Formula, Space group, System, Theory, Result
Ti3FeRh2, "P4/mmm, No. 123", "(110) face, thickness t = 4.1 Å", HISS, work function 4.26 eV
Fe2Co5RuGa8, "I4/mmm, No. 139", -, MACE-MPA-0 (machine-learned potential), formation energy -0.24 eV/atom